gaseous Ru(allyl)Br⁺ (cation of: (allyl)bromoruthenium) was studied in ωB97M-V//ωB97X-D3(BJ) (remark: a ground state's spin is unsure), where its ground-state spin multiplicity equals 4.
Within ωB97M-V//PBE0-D3(BJ), gaseous AuMe3(C2Me2) (C2Me2: 2-butyne) is found to have a ground-state spin multiplicity of 1.